At the PBEsol on r2SCAN geometries level, an extra Pb atom in amorphous Si3N4 (Fermi level at mid-gap) (remark: not checked against measurements; a learned potential made the glass; no lower charge was tried; the guest binds to a flaw of the glass in some cells) shows a most stable charge state of 0.00 e. According to r2SCAN+rVV10 on r2SCAN geometries, an Al atom inserted into amorphous ZrSiO4 (ε_F = E_g/2, referenced to the VBM) (remark: not checked against measurements; a learned potential made the glass) has a most stable charge state of 3 e.